According to vdW-DF2, a free-standing 2D crystal of AsP (P21/m) (1 layer thick) has an IP of 5.81 eV.
At the MVS level, the (110) surface plane of ScAg4 (I4/m) (9.2 Å thin film) shows a work function φ of 4.05 eV.